Simulation summary

Task: estimate the optB88-vdW//rev-vdW-DF2 result for the elementary step *SiF → *F + *Si on Mo(111) (remark: the same calculation in rev-vdW-DF2 missed its lab check).
Answer: forward activation barrier from the adsorbed reactant 0.12 eV

Q: What does r2SCAN+rVV10//rev-vdW-DF2 give for CH₃CC* dissociation into CH₃C* and C* on Ru(10-11) (remark: the same calculation in rev-vdW-DF2 missed its lab check)?
A: The forward activation barrier from the adsorbed reactant is 0.55 eV.

Task: estimate the rev-vdW-DF2 result for cyclo[CH(O)CH₂CH₂CHCHCH₂CH₂CH]_ads → cyclo[CCH₂CH₂CH(O)CHCH₂CH₂CH]_ads + H_ads at the rhodium (211) surface (remark: this method missed its lab check).
Answer: forward activation barrier from the adsorbed reactant 0.39 eV

Q: What does RPBE//rev-vdW-DF2 give for the reaction SiHBr* → SiH* + Br* on Si-terminated C49-TiSi2(021) (axes a < c < b)?
A: The forward activation barrier from the adsorbed reactant is 0.19 eV.

Q: What does r2SCAN+rVV10//rev-vdW-DF2 give for the reaction BH2OC(CH3)(CHC(CH3)(O))* → acac* + BH2* on Ir(211) (acac: acetylacetonate) (remark: the same calculation in rev-vdW-DF2 missed its lab check; a bond is so stretched that an adsorbate may be little more than its pieces; the barrier may be far too high, as the path may not begin at the reactant's lowest pose; the saddle is mainly another motion than the bond's breaking; further bonds break past the saddle)?
A: The forward activation barrier from the adsorbed reactant is 0.79 eV.